Q: What does HSE06 ΔSCF on r²SCAN+rVV10 geometries give for a Cl atom (in Cl2Si; bonded to Si; one of 2 alike) of the adsorbed product of the step O-H* + O-SiCl3* → (O)2SiCl2* + HCl (earlier: SiCl4 binds at O-H and loses Cl as HCl) on SiO2 (amorphous, 4.1 surface OH per nm²) (coverage 0.69 × 10¹⁴ cm⁻²) (remark: not checked against measurements; one small patch, and a learned potential made the glass; the surface is metastable, as it has a lower form; the product may have lower forms)?
A: The core-level Cl 2p3/2 binding-energy shift (relative to Cl bonded to Si in gaseous SiCl4) is -0.56 eV.

Q: What does HSE06 ΔSCF on r²SCAN+rVV10 geometries give for a Cl atom (bonded to Si, and to Al of the surface) of intact adsorbed SiMe3Cl on clean α-Al2O3(0001) surface (coverage 0.73 × 10¹⁴ cm⁻²) (remark: not checked against measurements; at best metastable, as a reacted form is lower)?
A: The core-level Cl 2p3/2 binding-energy shift (relative to Cl bonded to Si in gaseous SiMe3Cl) is 0.66 eV.

Q: What does r²SCAN ΔSCF on r²SCAN+rVV10 geometries give for a Cl atom (in ClMo; bonded to Mo, and to 2 W of the surface) of the adsorbed product of the step MoCl3* → MoCl2* + Cl* (earlier: MoCl5 dissociates at its bond to Cl, then the fragment gives Cl to the face) on clean W(110) (coverage 0.88 × 10¹⁴ cm⁻²) (remark: not checked against measurements; one Cl had left the Mo atom beforehand, which the equation doesn't show; the product may have lower forms)?
A: The core-level Cl 2p3/2 binding-energy shift (relative to Cl bonded to H in gaseous HCl, after adding the adsorbate-free surface's work function) is -3.65 eV, the initial-state part of the Cl 2p3/2 shift (relative to Cl bonded to H in gaseous HCl, after adding the adsorbate-free surface's work function) is 0.77 eV and the final-state (screening) part of the Cl 2p3/2 shift (relative to Cl bonded to H in gaseous HCl, after adding the adsorbate-free surface's work function) is -4.42 eV.

Q: What does r²SCAN ΔSCF on r²SCAN+rVV10 geometries give for a Cl atom (in Cl2HMoO; bonded to Mo; one of 2 alike) of reacted MoO2Cl2 (split into Cl2HMoO (with H from the slab, on Si) and O (on Si)) on dimerized Si(100) (2×1) with a monolayer of H, one on each dimer atom (coverage 0.85 × 10¹⁴ cm⁻²) (remark: not checked against measurements; other products may be lower; less sure, as electrons probably drifted into a level that the hole pulls down)?
A: The core-level Cl 2p3/2 binding-energy shift (relative to Cl bonded to Mo in gaseous MoO2Cl2) is -2.85 eV and the final-state (screening) part of the Cl 2p3/2 shift (relative to Cl bonded to Mo in gaseous MoO2Cl2) is -2.06 eV.

Q: What does r²SCAN ΔSCF on r²SCAN+rVV10 geometries give for a Cl atom (in Cl3Si; bonded to Si) of reacted SiCl4 (split into Cl3Si (on Hf and O) and Cl (on Hf)) on clean monoclinic HfO2(-111) surface (coverage 0.76 × 10¹⁴ cm⁻²) (remark: not checked against measurements; other products may be lower)?
A: The core-level Cl 2p3/2 binding-energy shift (relative to Cl bonded to Si in gaseous SiCl4) is -0.87 eV, the initial-state part of the Cl 2p3/2 shift (relative to Cl bonded to Si in gaseous SiCl4) is 0.14 eV and the final-state (screening) part of the Cl 2p3/2 shift (relative to Cl bonded to Si in gaseous SiCl4) is -1.01 eV.

Q: What does PBEsol ΔSCF on r²SCAN+rVV10 geometries give for a Cl atom (in Cl3Zr; bonded to Zr; accepting an H bond from N; one of 2 alike) of the adsorbed product of the step N-H* + ZrCl4 → N-ZrCl3* + HCl on β-Si3N4 (0001) with surface densities of 6.0 nm⁻² for NH2 and 6.0 nm⁻² for NH (coverage 0.67 × 10¹⁴ cm⁻²) (remark: not checked against measurements; the product may have lower forms)?
A: The core-level Cl 2p3/2 binding-energy shift (relative to Cl bonded to Zr in gaseous ZrCl4) is -4.40 eV.

Task: estimate the RPBE ΔSCF on r²SCAN+rVV10 geometries result for a Cl atom (bonded to Ta, and to Ru of the surface; one of 2 alike) of intact adsorbed TaCl5 on Ru(0001) slab with an ordered (2×2) overlayer of O adatoms in threefold hcp positions (¼ monolayer) (coverage 0.99 × 10¹⁴ cm⁻²) (remark: not checked against measurements).
Answer: core-level Cl 2p3/2 binding-energy shift (relative to Cl bonded to Ta in gaseous TaCl5, 2.32 Å from its heavy neighbour, after adding the adsorbate-free surface's work function) -1.61 eV

Q: What does r²SCAN ΔSCF on r²SCAN+rVV10 geometries give for a Cl atom (bonded to 3 Mo of the surface) of reacted Si(nPr)Cl3 (split into C3H7Cl2Si (on O) and Cl (on Mo)) on Mo(110), with half a layer of O in threefold hollows (2×1) (coverage 0.89 per nm²) (remark: not checked against measurements; other products may be lower)?
A: The core-level Cl 2p3/2 binding-energy shift (relative to Cl bonded to Si in gaseous Si(nPr)Cl3, after adding the adsorbate-free surface's work function) is -1.94 eV, the initial-state part of the Cl 2p3/2 shift (relative to Cl bonded to Si in gaseous Si(nPr)Cl3, after adding the adsorbate-free surface's work function) is 1.14 eV and the final-state (screening) part of the Cl 2p3/2 shift (relative to Cl bonded to Si in gaseous Si(nPr)Cl3, after adding the adsorbate-free surface's work function) is -3.08 eV.

Q: What does r²SCAN ΔSCF on r²SCAN+rVV10 geometries give for a Cl atom (in ClSi; bonded to Si) of reacted SiH2Cl2 (split into ClSi (on Ru), 2 × H (on Ru) and Cl (on Al and Ru)) on clean (110) surface of RuAl (coverage 1.00 × 10¹⁴ cm⁻²) (remark: not checked against measurements; other products may be lower)?
A: The core-level Cl 2p3/2 binding-energy shift (relative to Cl bonded to Si in gaseous SiH2Cl2, after adding the adsorbate-free surface's work function) is -2.55 eV, the initial-state part of the Cl 2p3/2 shift (relative to Cl bonded to Si in gaseous SiH2Cl2, after adding the adsorbate-free surface's work function) is 0.11 eV and the final-state (screening) part of the Cl 2p3/2 shift (relative to Cl bonded to Si in gaseous SiH2Cl2, after adding the adsorbate-free surface's work function) is -2.66 eV.

Q: What does PBEsol ΔSCF on r²SCAN+rVV10 geometries give for a Cl atom (in Cl2P; bonded to P) of reacted PCl3 (split into Cl2P (on Ni and Si) and Cl (on Si)) on pristine (010) facet of Pnma NiSi (smallest lattice constant b) (coverage 0.89 × 10¹⁴ cm⁻²) (remark: not checked against measurements; the thin slab distorts; the surface is metastable, as it has a lower form; other products may be lower)?
A: The core-level Cl 2p3/2 binding-energy shift (relative to Cl bonded to P in gaseous PCl3, after adding the adsorbate-free surface's work function) is -2.62 eV.

Task: estimate the PBEsol ΔSCF on r²SCAN+rVV10 geometries result for a Cl atom (in ClMoO2; bonded to Mo; accepting an H bond from O) of the adsorbed product of the step O-H* + MoO2Cl2 → O-MoO2Cl* + HCl on amorphous InGaZnO4 with 6.9 OH per nm² (coverage 0.86 per nm²) (remark: not checked against measurements; one small patch, and a learned potential made the glass; the surface is metastable, as it has a lower form; the product may have lower forms).
Answer: core-level Cl 2p3/2 binding-energy shift (relative to Cl bonded to Mo in gaseous MoO2Cl2) -2.28 eV

Q: What does RPBE ΔSCF on r²SCAN+rVV10 geometries give for a Cl atom (bonded to 3 Ir of the surface) of the adsorbed product of the step AlCl3 → AlCl2* + Cl* on clean Ir(111) (coverage 0.98 × 10¹⁴ cm⁻²) (remark: not checked against measurements; the product may have lower forms)?
A: The core-level Cl 2p3/2 binding-energy shift (relative to Cl bonded to Al in gaseous AlCl3, after adding the adsorbate-free surface's work function) is -2.16 eV.

Task: estimate the PBEsol ΔSCF on r²SCAN+rVV10 geometries result for a Cl atom (bonded to Si, and to Ti of the surface; Cl-Si 2.24 Å, Cl-surface Ti 2.62 Å; one of 2 alike) of intact adsorbed Si2Cl6 on clean (100) surface of TiN (coverage 0.86 × 10¹⁴ cm⁻²) (remark: not checked against measurements; partly dissociated, with a bond stretched by over 18%).
Answer: core-level Cl 2p3/2 binding-energy shift (relative to Cl bonded to Si in gaseous Si2Cl6, after adding the adsorbate-free surface's work function) -4.17 eV

Task: estimate the PBEsol ΔSCF on r²SCAN+rVV10 geometries result for a Cl atom (bonded to Si) of intact adsorbed SiCl2 on clean Rh(111) (coverage 1.01 × 10¹⁴ cm⁻²) (remark: not checked against measurements; at best metastable, as a reacted form is lower).
Answer: core-level Cl 2p3/2 binding-energy shift (relative to Cl bonded to Si in gaseous SiCl2, after adding the adsorbate-free surface's work function) -2.06 eV

Q: What does RPBE ΔSCF on r²SCAN+rVV10 geometries give for a Cl atom (in Cl3Si; bonded to Si, and to Cu of the surface) of reacted SiCl4 (split into Cl3Si (on Cu) and Cl (on Cu)) on clean Cu(111) (coverage 1.14 × 10¹⁴ cm⁻²) (remark: not checked against measurements; other products may be lower)?
A: The core-level Cl 2p3/2 binding-energy shift (relative to Cl bonded to Si in gaseous SiCl4, after adding the adsorbate-free surface's work function) is -3.03 eV.